{"formula": "silanol-terminated SiO2(101) in the α-cristobalite structure, α_OH = 4.9 OH/nm² (single silanols only)", "case": "reaction O-H* + AlCl3 → O-AlCl2* + HCl (first ligand exchange), 1.63 nm² cell", "xc": "ωB97M-V//r²SCAN+rVV10 with a CCSD(T) cluster correction", "remark": "r2SCAN+rVV10 missed its lab check on barriers; a lower path may exist", "ΔE‡ (largest minimum-to-saddle-point energy rise) [eV]": 0.70, "reverse activation barrier, largest minimum-to-saddle rise [eV]": 0.71}